Crystal & Case & Functional & Remark & Result \\
\hline
Si$_3$Ge:Tl (P-4m2, 4.17% of Si sites, [Tl] = 1.5×10²¹ cm⁻³) & ordered alloy, periodic array of neutral dopants, site beside 2 Si and 2 Ge, at the undoped r2SCAN lattice, site symmetry mm2, no spin-orbit coupling & HSE06 on r²SCAN geometries & not checked against measurements; another form is close in energy, and other methods may prefer it; the band is ill-defined at some k-points & unfolded spectral weight at the Fermi level 63 %; Tl-projected weight of the band at E$_F$ 12 %; wavefunction weight of the undoped band on the replaced atom at k$_F$ 2.8 % \\
heavily doped ZnSe (F-43m) with 3.12% substitution of Se by As ([As] = 6.9×10²⁰ cm⁻³) & periodic array of neutral dopants, at the undoped r2SCAN lattice, no spin-orbit coupling & r2SCAN meta-GGA & not checked against measurements & unfolded spectral weight at the Fermi level 63 %; As-projected weight of the band at E$_F$ 16 %; wavefunction weight of the undoped band on the replaced atom at k$_F$ 2.4 % \\